Relaxed structures from a DFT study of randomly placed S atoms on Si sites in NiSi (Pnma); 12.0 per 100 lattice sites, or 24% of the Si sites

They can include metastable forms, forms that only their symmetry keeps from distorting, and reference structures, such as a clean host or a free molecule. Many lattices were held, and may come from another functional. Learned potentials proposed many of the starting structures, and made any amorphous part.

A periodic cell (96 Ni, 23 S and 73 Si atoms), relaxed in PBEsol with the lattice free:
192
Lattice="-0.0039 6.6962 -11.316 -10.089 -6.7689 -5.7045 -10.1014 6.7854 5.7072" pbc="T T T"
Ni -10.13 -0.978 -15.271
Si -11.671 0.685 -14.71
Si -8.499 2.468 -13.824
S -13.743 2.405 -13.745
Ni -10.021 0.689 -13.162
Ni -10.084 4.071 -13.063
Ni -5.018 4.185 -13.074
Ni -15.066 4.152 -13.029
Ni -12.549 0.676 -12.552
Ni -7.504 0.845 -12.579
Ni -7.549 4.086 -12.494
Ni -12.544 4.22 -12.376
Si -11.067 -0.96 -11.908
S -11.285 2.436 -11.828
Si -5.969 2.489 -11.813
Si -5.997 5.84 -11.85
Si -15.998 5.888 -11.821
Si -11.015 5.851 -11.821
S -8.998 0.71 -10.974
Si -9.231 -2.583 -10.876
Si -9.133 4.205 -10.868
Si -4.154 4.153 -10.861
Si -14.055 0.883 -10.822
Si -14.286 4.239 -10.825
Ni -12.682 -0.902 -10.31
Ni -7.672 2.47 -10.29
Ni -17.665 5.84 -10.281
Ni -2.575 5.784 -10.252
Ni -7.628 5.906 -10.258
Ni -7.652 -0.93 -10.161
Ni -12.682 2.726 -10.07
Ni -12.542 5.57 -10.019
Ni -10.133 2.263 -9.824
Ni -10.154 -0.78 -9.688
Ni -10.153 -4.294 -9.593
Ni -15.182 2.45 -9.555
Ni -5.154 2.475 -9.597
Ni -5.117 5.812 -9.596
Ni -10.09 5.945 -9.626
Ni -15.085 6.018 -9.599
Si -11.578 -2.513 -9.113
Si -6.704 4.152 -9.059
Si -11.788 0.774 -9.009
S -11.127 4.096 -9.007
Si -16.548 4.286 -9.022
Si -6.614 7.515 -8.953
Si -16.762 7.558 -9.02
Si -6.7 0.827 -8.941
Si -1.624 4.155 -8.94
Si -11.685 7.486 -8.943
Si -13.628 -0.863 -8.054
Si -8.62 2.48 -8.077
Si -3.472 2.499 -8.07
Si -18.527 5.866 -8.091
Si -8.593 -0.864 -7.994
S -13.609 2.596 -7.988
Si -3.462 5.794 -8.041
Si -8.446 5.936 -8.047
S -8.538 9.264 -8.011
Si -13.49 5.885 -7.875
S -13.808 9.249 -7.936
Ni -10.032 -2.62 -7.404
Ni -10.107 0.827 -7.441
Ni -15.066 0.894 -7.368
Ni -5.032 0.868 -7.383
Ni -5.018 4.14 -7.446
Ni -15.102 7.539 -7.366
Ni -10.031 7.581 -7.351
Ni -15.024 4.248 -7.277
Ni -4.995 7.524 -7.322
Ni -10.022 10.918 -7.291
Ni -10.036 4.323 -7.161
Ni -12.563 -2.584 -6.914
Ni -7.539 4.161 -6.901
Ni -7.553 -2.576 -6.788
Ni -12.605 0.84 -6.779
Ni -7.569 0.798 -6.76
Ni -17.602 4.228 -6.767
Ni -2.516 4.108 -6.744
Ni -7.515 7.622 -6.716
Ni -12.598 7.707 -6.714
Ni -12.588 10.914 -6.702
Ni -7.452 10.958 -6.712
Ni -12.555 4.186 -6.625
S -11.198 -0.883 -6.196
S -11.086 -4.268 -6.119
Si -5.966 -0.846 -6.124
Si -10.997 2.485 -6.121
S -6.107 2.515 -6.1
S -16.176 5.878 -6.106
S -6.085 5.883 -6.136
Si -11.122 6.012 -6.086
Si -11.013 12.595 -6.054
S -16.137 2.548 -6.037
Si -10.962 9.266 -6.006
Si -5.944 9.252 -6.036
Si -9.146 -5.979 -5.181
Si -14.128 -2.456 -5.197
Si -9.108 -2.542 -5.168
Si -14.243 0.847 -5.162
Si -9.219 0.84 -5.201
Si -4.112 0.776 -5.159
Si -4.135 4.196 -5.198
S -9.096 4.297 -5.17
Si -14.248 7.627 -5.127
Si -9.186 7.611 -5.128
Si -9.141 10.953 -5.146
Si -14.086 4.236 -5.029
Ni -7.622 -4.25 -4.69
Ni -12.692 -4.274 -4.629
Ni -7.657 -0.807 -4.609
Ni -17.772 2.49 -4.555
Ni -2.606 2.519 -4.574
Ni -12.662 -0.774 -4.527
Ni -12.65 2.486 -4.537
Ni -7.599 2.47 -4.467
Ni -12.7 6.008 -4.501
Ni -7.615 5.963 -4.495
Ni -12.666 9.276 -4.528
Ni -7.579 9.297 -4.471
Ni -10.198 -4.231 -3.984
Ni -10.157 -0.913 -3.971
Ni -5.084 5.89 -3.993
Ni -5.094 -0.895 -3.931
Ni -15.185 -0.834 -3.947
Ni -15.211 2.544 -3.925
Ni -5.108 2.532 -3.881
Ni -10.15 2.616 -3.938
Ni -15.202 5.935 -3.884
Ni -10.16 5.93 -3.854
Ni -10.104 9.3 -3.816
Si -6.662 -2.555 -3.389
Si -1.598 0.795 -3.364
Si -11.755 -2.55 -3.31
Si -6.64 0.747 -3.302
Si -16.769 0.815 -3.321
S -11.592 0.871 -3.284
Si -11.782 4.269 -3.287
Si -6.631 4.281 -3.251
Si -6.612 7.548 -3.251
S -16.757 4.24 -3.212
Si -11.69 7.614 -3.235
Si -13.566 -0.882 -2.351
S -3.47 2.513 -2.425
S -8.58 2.555 -2.364
Si -8.556 -0.884 -2.343
Si -3.477 -0.834 -2.333
Si -18.616 2.501 -2.327
Si -13.61 2.6 -2.332
Si -8.473 5.921 -2.26
Si -13.586 5.992 -2.278
S -8.494 9.305 -2.329
Ni -15.11 0.846 -1.843
Ni -4.986 0.864 -1.755
Ni -10.073 4.229 -1.765
Ni -10.058 0.895 -1.66
Ni -4.983 4.183 -1.688
Ni -15.152 4.276 -1.74
Ni -10.035 7.657 -1.687
Ni -10.03 10.958 -1.692
Ni -12.572 0.858 -1.283
Ni -7.527 0.806 -1.116
Ni -2.448 0.786 -1.105
Ni -17.6 0.853 -1.071
Ni -7.484 4.203 -1.053
Ni -12.604 4.255 -1.079
Ni -7.5 7.618 -1.051
Ni -12.592 7.664 -1.028
Si -16.017 2.492 -0.503
Si -11.022 5.934 -0.506
Si -5.977 5.915 -0.488
S -6.045 2.508 -0.415
Si -11.091 2.588 -0.412
Si -11.016 9.295 -0.376
Si -4.116 0.726 0.445
Si -14.286 4.236 0.436
Si -9.218 4.233 0.415
Si -9.199 0.89 0.46
Si -9.182 7.585 0.514
S -13.6 0.784 0.631
Ni -7.612 2.582 1.141
Ni -12.666 5.891 1.102
Ni -7.609 5.855 1.127
Ni -12.642 2.688 1.292
Ni -5.083 2.488 1.635
Ni -15.21 2.522 1.674
Ni -10.146 5.889 1.721
Ni -10.148 2.543 1.755
Si -6.552 4.236 2.371
S -11.631 4.295 2.464
S -8.547 5.938 3.321
Ni -10.066 7.58 3.967

A periodic cell (96 Ni, 23 S and 73 Si atoms), relaxed in PBEsol with the lattice free:
192
Lattice="0.0123 -0.0265 -11.2886 -10.061 -10.1687 -0.0121 -10.0767 10.185 0.0349" pbc="T T T"
S -14.028 -5.936 -10.867
S -14.126 0.763 -10.877
S -9.038 -5.903 -10.835
Si -4.076 -2.569 -10.809
Si -14.216 -2.532 -10.819
Si -9.148 -2.522 -10.822
Si -9.145 0.812 -10.807
Si -4.098 0.773 -10.762
Si -9.134 4.149 -10.803
Si -14.241 4.204 -10.785
S -8.926 7.606 -10.787
Si -19.203 0.838 -10.701
Ni -12.581 -4.214 -10.275
Ni -7.582 -7.591 -10.219
Ni -7.603 -4.288 -10.19
Ni -12.678 -0.887 -10.164
Ni -7.596 -0.873 -10.197
Ni -2.52 -0.907 -10.192
Ni -12.672 2.544 -10.197
Ni -7.577 2.511 -10.193
Ni -7.603 5.85 -10.201
Ni -12.639 5.908 -10.195
Ni -17.678 -0.843 -10.102
Ni -2.58 2.425 -10.11
Ni -15.166 -4.262 -9.704
Ni -15.179 2.376 -9.697
Ni -10.105 -7.596 -9.608
Ni -10.115 -4.164 -9.567
Ni -5.069 -4.244 -9.555
Ni -10.118 2.459 -9.563
Ni -10.138 -0.862 -9.536
Ni -5.055 -0.927 -9.521
Ni -15.168 -0.842 -9.546
Ni -5.067 2.47 -9.545
Ni -10.095 5.887 -9.546
Ni -10.098 9.256 -9.481
S -11.56 -5.889 -8.998
Si -6.646 -2.577 -8.95
Si -6.598 0.798 -8.965
Si -6.481 -5.996 -8.934
Si -16.64 -2.581 -8.949
S -11.647 -2.564 -8.921
S -11.637 0.847 -8.9
Si -1.52 0.776 -8.935
Si -16.786 0.857 -8.897
S -11.563 4.178 -8.918
S -6.465 4.158 -8.858
Si -11.673 7.595 -8.886
Si -8.469 -7.582 -8.004
Si -8.456 -4.216 -7.994
Si -8.41 -0.866 -7.963
Si -3.411 -0.913 -7.96
Si -3.364 2.413 -7.97
Si -8.471 2.496 -7.979
Si -13.759 2.603 -7.993
Si -8.464 5.915 -8.004
Si -13.462 5.961 -8.025
Si -18.536 -0.892 -7.891
Si -13.557 -0.846 -7.926
S -13.984 -4.274 -7.842
Ni -10.012 -5.865 -7.37
Ni -4.977 -2.597 -7.367
Ni -10.044 -2.52 -7.361
Ni -15.102 0.827 -7.372
Ni -10.039 0.77 -7.381
Ni -4.948 0.785 -7.385
Ni -9.942 4.155 -7.384
Ni -10.001 -9.307 -7.344
Ni -15.085 -2.435 -7.269
Ni -10.001 7.571 -7.335
Ni -4.958 4.04 -7.161
Ni -15.036 4.443 -7.221
Ni -12.497 -5.813 -7.027
Ni -12.51 4.091 -6.894
Ni -12.585 -2.608 -6.76
Ni -12.577 0.923 -6.754
Ni -7.505 -5.907 -6.736
Ni -7.498 -2.566 -6.699
Ni -2.433 0.768 -6.699
Ni -17.596 0.887 -6.692
Ni -7.453 0.854 -6.733
Ni -7.458 4.279 -6.75
Ni -7.494 7.504 -6.707
Ni -12.538 7.568 -6.669
Si -11.131 -7.561 -6.199
Si -0.915 -0.914 -6.195
Si -16.055 2.603 -6.207
Si -16.122 -0.855 -6.11
Si -11.042 -0.882 -6.09
Si -5.933 -0.884 -6.122
Si -10.91 2.495 -6.09
Si -10.972 -4.191 -6.039
S -6.023 -4.168 -6.022
S -5.949 2.431 -6.009
S -11.048 5.91 -6.045
Si -5.873 5.93 -6.028
S -13.581 -6.081 -5.153
Si -9.199 -5.925 -5.17
Si -4.115 0.742 -5.185
Si -9.15 0.838 -5.196
S -19.178 0.868 -5.17
S -14.162 0.886 -5.229
Si -9.088 4.143 -5.199
S -13.877 4.247 -5.156
Si -14.177 -2.471 -5.097
Si -9.186 -2.488 -5.134
Si -4.078 -2.465 -5.118
Si -9.113 7.615 -5.115
Ni -7.576 -7.592 -4.597
Ni -7.602 -0.83 -4.566
Ni -12.645 -4.178 -4.469
Ni -7.638 -4.217 -4.548
Ni -12.69 -0.766 -4.53
Ni -2.501 -0.837 -4.536
Ni -17.691 -0.726 -4.503
Ni -12.632 2.519 -4.514
Ni -7.565 2.485 -4.514
Ni -7.583 5.879 -4.524
Ni -2.509 2.263 -4.413
Ni -12.639 6.033 -4.434
Ni -10.104 -7.648 -3.962
Ni -10.117 5.804 -3.961
Ni -10.148 -4.212 -3.884
Ni -15.199 -4.147 -3.86
Ni -5.122 -4.131 -3.877
Ni -10.14 -0.79 -3.898
Ni -5.082 -0.845 -3.862
Ni -15.172 -0.732 -3.9
Ni -5.074 2.385 -3.862
Ni -15.166 2.636 -3.944
Ni -10.105 2.56 -3.897
Ni -10.1 9.281 -3.922
Si -11.591 -5.996 -3.387
Si -16.675 -2.446 -3.397
Si -6.647 -5.912 -3.305
Si -11.67 -2.462 -3.344
Si -6.675 -2.508 -3.262
Si -11.727 4.213 -3.258
Si -6.573 4.17 -3.272
S -1.492 0.744 -3.217
Si -6.663 0.796 -3.217
Si -16.694 0.949 -3.229
S -11.621 0.897 -3.243
Si -11.609 7.657 -3.24
Si -8.44 -7.585 -2.384
S -13.59 -4.164 -2.366
Si -8.475 -4.202 -2.369
S -8.556 5.889 -2.431
Si -3.437 -0.896 -2.306
Si -18.546 -0.784 -2.284
Si -13.535 -0.839 -2.336
Si -8.456 -0.847 -2.339
Si -8.431 2.544 -2.31
Si -3.472 2.5 -2.286
Si -13.6 2.625 -2.276
Si -13.514 6.007 -2.305
Ni -10.031 -2.488 -1.786
Ni -9.998 4.211 -1.76
Ni -9.979 -9.265 -1.692
Ni -10.021 -5.882 -1.728
Ni -15.091 -2.488 -1.726
Ni -4.991 -2.539 -1.723
Ni -15.054 0.827 -1.698
Ni -10.039 0.844 -1.72
Ni -4.971 0.808 -1.698
Ni -4.964 4.219 -1.7
Ni -15.077 4.348 -1.723
Ni -9.99 7.69 -1.629
Ni -12.497 -5.865 -1.228
Ni -7.509 7.578 -1.204
Ni -7.522 -5.881 -1.104
Ni -12.561 -2.479 -1.099
Ni -7.515 -2.546 -1.06
Ni -2.481 0.784 -1.067
Ni -12.559 0.888 -1.1
Ni -12.554 4.269 -1.062
Ni -7.48 4.252 -1.061
Ni -7.505 0.823 -1.045
Ni -17.58 0.915 -1.026
Ni -12.489 7.67 -1.042
Si -16.066 2.608 -0.565
S -11.209 -7.619 -0.522
Si -10.978 -4.129 -0.541
Si -16.145 -0.875 -0.5
Si -11.005 -0.859 -0.468
Si -5.973 2.518 -0.501
Si -10.975 2.57 -0.477
S -11.099 5.893 -0.471
Si -5.975 5.955 -0.507
Si -5.935 -4.193 -0.449
Si -5.946 -0.868 -0.448
Si -0.864 -0.823 -0.43

A periodic cell (96 Ni, 23 S and 73 Si atoms), relaxed in PBEsol with the lattice free:
192
Lattice="5.0558 0.0003 -11.3049 10.1086 6.7853 5.6513 5.0466 -13.5549 -0.0036" pbc="T T T"
Si 5.967 -2.57 -10.815
Ni 7.535 -7.626 -10.207
Ni 7.532 -4.216 -10.196
Ni 7.53 -0.87 -10.158
Ni 10.025 -11.092 -9.673
Ni 10.069 -7.541 -9.625
Ni 10.056 -4.318 -9.58
Ni 4.983 -0.86 -9.576
S 8.704 -9.356 -8.969
Si 8.562 -2.579 -8.982
Si 8.604 0.881 -9.008
S 13.6 -9.244 -8.899
Si 8.441 -5.907 -8.924
S 11.51 -11.035 -7.984
Si 6.655 -7.6 -8.025
Si 11.663 -7.577 -8.021
Si 11.714 -4.237 -8.033
S 6.573 -0.811 -8.026
Si 11.747 -0.817 -7.998
Si 6.659 -4.228 -7.938
Ni 15.201 -9.336 -7.399
Ni 10.147 -5.869 -7.4
Ni 15.203 -5.93 -7.373
Ni 5.143 -2.539 -7.357
Ni 10.141 -2.51 -7.384
Ni 5.108 0.841 -7.39
Ni 10.154 0.852 -7.374
Ni 10.23 -9.291 -7.239
Ni 7.612 -9.367 -6.873
Ni 12.695 -9.269 -6.777
Ni 12.681 -5.959 -6.785
Ni 7.641 -2.452 -6.78
Ni 7.623 0.907 -6.761
Ni 7.616 -5.956 -6.706
Ni 12.673 -2.507 -6.746
Ni 12.682 0.85 -6.698
Ni 12.682 4.237 -6.71
Si 9.065 -4.2 -6.205
S 9.08 -11.028 -6.079
S 9.111 -7.628 -6.145
Si 14.256 -7.625 -6.112
S 14.163 -4.265 -6.12
S 3.976 -0.836 -6.104
Si 9.15 -0.777 -6.136
Si 14.254 -0.837 -6.129
Si 9.207 2.535 -6.095
Si 14.277 2.531 -6.13
Si 14.239 5.895 -6.128
Si 6.01 -9.286 -5.222
Si 5.917 -5.915 -5.185
Si 11.035 -5.909 -5.19
S 11.031 -2.533 -5.246
Si 16.124 -2.509 -5.201
Si 10.99 4.237 -5.184
Si 11.195 -9.337 -5.089
Si 16.126 -5.951 -5.134
Si 6.063 -2.595 -5.148
Si 6.051 0.836 -5.102
Si 11.022 0.859 -5.132
Si 16.128 0.858 -5.142
Ni 17.636 -7.68 -4.598
Ni 7.53 -7.602 -4.559
Ni 12.575 -7.547 -4.58
Ni 17.631 -4.213 -4.628
Ni 7.524 -0.888 -4.559
Ni 12.558 -0.836 -4.586
Ni 7.548 2.493 -4.565
Ni 12.601 2.579 -4.604
Ni 7.509 -10.989 -4.513
Ni 7.529 -4.299 -4.491
Ni 12.55 -4.277 -4.529
Ni 2.475 -0.896 -4.447
Ni 10.065 -7.715 -4.002
Ni 10.052 -4.17 -3.991
Ni 15.117 -4.22 -3.988
Ni 10.055 -11.016 -3.938
Ni 5.01 -7.616 -3.916
Ni 15.086 -7.62 -3.916
Ni 5.011 -4.22 -3.921
Ni 10.033 -0.902 -3.944
Ni 5.002 -0.814 -3.934
Ni 15.117 -0.842 -3.933
Ni 15.138 2.531 -3.891
Ni 10.054 2.569 -3.898
Si 18.54 -5.944 -3.375
Si 13.546 0.861 -3.371
Si 8.459 -9.321 -3.261
Si 13.508 -9.298 -3.347
S 8.744 -5.924 -3.302
Si 13.536 -5.924 -3.268
S 3.603 -2.551 -3.268
Si 8.469 -2.554 -3.27
S 13.625 -2.514 -3.297
Si 8.555 0.811 -3.327
Si 3.463 0.888 -3.268
Si 13.594 4.226 -3.315
Si 16.765 -7.656 -2.403
Si 6.692 -7.599 -2.369
Si 11.654 -7.612 -2.363
Si 11.678 -4.271 -2.362
Si 16.693 -4.262 -2.416
S 1.42 -0.861 -2.375
Si 6.648 -0.835 -2.353
Si 11.638 -0.754 -2.374
Si 6.664 2.49 -2.394
Si 11.75 2.561 -2.39
Si 6.634 -10.988 -2.333
Si 6.607 -4.207 -2.295
Ni 5.11 -5.932 -1.764
Ni 15.191 0.828 -1.77
Ni 10.151 4.243 -1.791
Ni 10.119 -9.415 -1.725
Ni 5.139 -9.274 -1.717
Ni 15.184 -5.98 -1.744
Ni 5.091 -2.513 -1.659
Ni 10.181 -2.525 -1.698
Ni 15.218 -2.484 -1.746
Ni 5.091 0.841 -1.689
Ni 10.182 0.959 -1.697
Ni 10.187 -5.943 -1.607
Ni 12.639 -9.32 -1.161
Ni 17.731 -5.9 -1.22
Ni 12.7 -2.512 -1.199
Ni 2.552 0.727 -1.168
Ni 7.612 -9.275 -1.073
Ni 7.641 -5.916 -1.128
Ni 12.661 -5.921 -1.066
Ni 2.559 -2.502 -1.087
Ni 7.631 -2.515 -1.067
Ni 7.627 0.828 -1.092
Ni 12.687 0.851 -1.145
Ni 12.694 4.238 -1.109
Si 14.233 -4.24 -0.566
Si 8.994 -11.088 -0.506
Si 9.192 -7.66 -0.492
S 4.055 -7.567 -0.468
Si 14.177 -7.649 -0.53
Si 4.114 -4.244 -0.473
S 9.105 -0.772 -0.463
Si 14.241 -0.803 -0.454
Si 14.258 2.544 -0.526
S 9.089 -4.246 -0.446
Si 4.165 -0.842 -0.371
S 9.115 2.581 -0.431
S 11.076 -9.315 0.436
S 16.163 -5.956 0.442
S 11.261 -2.548 0.422
Si 10.981 4.229 0.397
S 6.135 -12.675 0.475
Si 5.944 -9.309 0.453
Si 6.063 -5.91 0.464
Si 5.931 -2.547 0.527
Si 5.932 0.871 0.534
Si 11.223 0.946 0.545
Si 11.063 -5.961 0.577
Ni 7.523 -7.652 1.06
Ni 12.559 -7.696 1.104
Ni 12.585 -4.27 1.079
Ni 7.548 -4.159 1.107
Ni 7.538 -0.839 1.109
Ni 12.571 -0.848 1.143
Ni 7.538 2.504 1.146
Ni 12.613 2.708 1.083
Ni 7.508 -10.907 1.23
Ni 15.104 -4.277 1.626
Ni 10.023 -0.692 1.647
Ni 15.049 -7.711 1.674
Ni 10.067 -4.204 1.732
Ni 4.973 2.605 1.716
Ni 10.088 2.556 1.748
Ni 10.025 -7.638 1.759
Ni 5.004 -0.846 1.803
Si 13.515 -5.967 2.338
Si 8.508 -5.919 2.307
S 13.76 -2.597 2.328
Si 13.557 0.906 2.26
Si 8.489 -2.498 2.404
Si 8.482 0.87 2.413
Si 8.485 4.209 2.422
Si 11.698 -7.614 3.346
Si 11.714 -4.305 3.3
S 11.487 -0.877 3.286
Si 6.658 2.528 3.335
Si 11.709 2.531 3.334
Ni 15.191 -5.935 3.9
Ni 10.176 -2.592 3.926
Ni 10.178 0.844 3.948
Ni 10.178 4.207 3.931
Ni 12.697 -2.589 4.496
Ni 12.71 0.883 4.522
Ni 12.698 -5.956 4.585
Si 14.232 -4.231 5.099
